Calculated properties

With r²SCAN, we obtain for LiAlS2 (I-42d) a total magnetic moment per atom of 0.00 μ_B/atom.
With r2SCAN+rVV10, we obtain for CsTa6Te12 (P-1) a total magnetic moment per atom of 0.00 μ_B/atom.
With r²SCAN, we obtain for chalcopyrite silver indium ditelluride a total magnetic moment per atom of 0.00 μ_B/atom.
With r²SCAN, we obtain for RhPt2P6 (Pbca) a total magnetic moment per atom of 0.00 μ_B/atom.
Calculations on Mg3(PO4)2 (magnesium orthophosphate) (Cmce) with HSE06 yield a total magnetic moment per atom of 0.00 μ_B/atom.
Calculations on antifluorite dipotassium selenide with HSE06 yield a total magnetic moment per atom of 0.00 μ_B/atom.
Calculations on CaSe2 (Pa-3) with r2SCAN+rVV10 yield a total magnetic moment per atom of 0.00 μ_B/atom.
With r2SCAN+rVV10, we obtain for CsAuC8 (Pmmm) a total magnetic moment per atom of 0.00 μ_B/atom.
Calculations on MgNi (Cmcm) with r²SCAN (remark: the magnetic order is undecided) yield a total magnetic moment per atom of 0.00 μ_B/atom.
With r2SCAN+rVV10, we obtain for Co3PdTe4 (P-42m) a total magnetic moment per atom of 0.00 μ_B/atom.
With PBEsol, we obtain for LaHf6N9 (P-31m) a total magnetic moment per atom of 0.00 μ_B/atom.
Calculations on Ba3Tb2O6 (P42/mnm) with r²SCAN (remark: 4f moments left out) yield a total magnetic moment per atom of 0.00 μ_B/atom.
With r²SCAN, we obtain for MgAl2Ta2WN6 (Cmcm) a total magnetic moment per atom of 0.00 μ_B/atom.
With r²SCAN, we obtain for ScHf2IrGeAs (Pmmn) a total magnetic moment per atom of 0.00 μ_B/atom.
With r²SCAN, we obtain for ScZr3C3Br2 (P21/m) a total magnetic moment per atom of 0.00 μ_B/atom.
Calculations on Lu6CoV5O24 (I-4) with r2SCAN+U yield a total magnetic moment per atom of 0.00 μ_B/atom.
With r²SCAN, we obtain for Ta6CN (P-31c) a total magnetic moment per atom of 0.00 μ_B/atom.
Calculations on Pd3AuS4 (P2/m) with r²SCAN yield a total magnetic moment per atom of 0.00 μ_B/atom.
Calculations on Ga3IO8 (Cmmm) with optB86b-vdW yield a total magnetic moment per atom of 0.00 μ_B/atom.
With r2SCANh, we obtain for Ag11Hg6Ge6SbS24 (P1) a total magnetic moment per atom of 0.00 μ_B/atom.
With r²SCAN, we obtain for Ti2Au2BN (P-3m1) a total magnetic moment per atom of 0.00 μ_B/atom.
Calculations on Sc10Pt4Cu3Ag3Sn6Sb4 (P2) with r²SCAN yield a total magnetic moment per atom of 0.00 μ_B/atom.
Calculations on PbO (plumbous oxide) (R-3) with SCAN yield a total magnetic moment per atom of 0.00 μ_B/atom.
With r2SCANh, we obtain for ZnTa2O6 (zinc tantalate) (P321) a total magnetic moment per atom of 0.00 μ_B/atom.
With r²SCAN, we obtain for Sc2TaW5Re (I4mm) a total magnetic moment per atom of 0.00 μ_B/atom.
Calculations on BaCa2(O2)3 (C2/c) with r²SCAN yield a total magnetic moment per atom of 0.00 μ_B/atom.
Calculations on NiPtAl2 (Fm-3m) with r2SCAN+rVV10 yield a total magnetic moment per atom of 0.00 μ_B/atom.
Calculations on CsScW2O8 (P-3m1) with r²SCAN yield a total magnetic moment per atom of 0.00 μ_B/atom.
With r2SCAN+U+rVV10, we obtain for NaNi2AlO6 (Cc) a total magnetic moment per atom of 0.00 μ_B/atom.
With HSE06, we obtain for GaAl3O6 (Pmma) a total magnetic moment per atom of 0.00 μ_B/atom.
With r²SCAN, we obtain for ScHf5S8 (C2/m) a total magnetic moment per atom of 0.00 μ_B/atom.
With r²SCAN, we obtain for CuAlGeSiP4 (I-4) a total magnetic moment per atom of 0.00 μ_B/atom.